First-principles data

Calculations on a short-circuited metal-ferroelectric-metal capacitor of P4mm PbTiO₃(001) with SrO-terminated SrRuO₃(001) as the metal (17 cation layers, TiO₂-terminated, -2% biaxial strain, cubic perovskite SrRuO₃ strained to match the film, abrupt interfaces, single domain, layers numbered from the interface the polarization points away from) with r2SCAN+rVV10 (remark: not checked against measurements) yield an average Bader charge of the cations in cation plane 1 of 2.29 e, an average Bader charge of the cations in cation plane 2 of 1.44 e, an average Bader charge of the cations in cation plane 3 of 2.30 e, an average Bader charge of the cations in cation plane 4 of 1.44 e, an average Bader charge of the cations in cation plane 5 of 2.30 e and an average Bader charge of the cations in cation plane 6 of 1.44 e.
With r2SCAN+rVV10, we obtain for the Mo/o-Hf₀.₅Zr₀.₅O₂/Mo stack in short circuit ((001)-oriented Pca2_1 film, (110)-oriented metal) (8 cation planes thick, ordered alloy, at -2% biaxial strain, bcc Mo strained to fit the film, abrupt single-domain model, polarization counted from cubic fluorite, planes counted from the interface that the polarization points away from) (remark: not checked against measurements) an average Bader charge of the cations in cation plane 1 of 2.47 e, an average Bader charge of the cations in cation plane 2 of 2.66 e, an average Bader charge of the cations in cation plane 3 of 2.66 e, an average Bader charge of the cations in cation plane 4 of 2.66 e, an average Bader charge of the cations in cation plane 5 of 2.66 e and an average Bader charge of the cations in cation plane 6 of 2.67 e.
With r2SCAN+rVV10, we obtain for the W/o-Hf₀.₅Zr₀.₅O₂/W stack in short circuit ((001)-oriented Pca2_1 film, (110)-oriented metal) (8 cation planes thick, ordered alloy, bcc W strained to fit the film, abrupt single-domain model, polarization counted from cubic fluorite, with 1/2 O removed and 1/2 N added for each outermost cation at its top interface, polarized away from the top interface, planes counted from the interface that the polarization points away from) (remark: not checked against measurements) an average Bader charge of the cations in cation plane 1 of 2.44 e, an average Bader charge of the cations in cation plane 2 of 2.67 e, an average Bader charge of the cations in cation plane 3 of 2.67 e, an average Bader charge of the cations in cation plane 4 of 2.67 e, an average Bader charge of the cations in cation plane 5 of 2.67 e and an average Bader charge of the cations in cation plane 6 of 2.67 e.
Calculations on a wurtzite Al₀.₆₇Sc₀.₃₃N(0001) film sandwiched between two Pt(001) electrodes under short-circuit boundary conditions (8-cation-layer monodomain film, minority cations ordered in zigzag chains, sharp interfaces, fcc Pt electrodes strained to the film lattice, layer index increasing in the direction of the polarization) with r2SCAN+rVV10 (remark: not checked against measurements; the electrode is strained by up to 5.8%) yield an average Bader charge of the cations in cation plane 1 of 2.22 e, an average Bader charge of the cations in cation plane 2 of 2.22 e, an average Bader charge of the cations in cation plane 3 of 2.22 e, an average Bader charge of the cations in cation plane 4 of 2.22 e, an average Bader charge of the cations in cation plane 5 of 2.22 e and an average Bader charge of the cations in cation plane 6 of 2.22 e.
With r2SCAN+rVV10, we obtain for a shorted capacitor of tetragonal (P4mm) KNbO3 (001) between Ag(001) electrodes (16 cation planes thick, ending in NbO2 below and KO above, fcc Ag strained to fit the film, abrupt single-domain model, polarized toward the top interface, planes counted from the interface that the polarization points away from) (remark: not checked against measurements) an average Bader charge of the cations in cation plane 1 of 2.68 e, an average Bader charge of the cations in cation plane 2 of 0.84 e, an average Bader charge of the cations in cation plane 3 of 2.80 e, an average Bader charge of the cations in cation plane 4 of 0.83 e, an average Bader charge of the cations in cation plane 5 of 2.82 e and an average Bader charge of the cations in cation plane 6 of 0.83 e.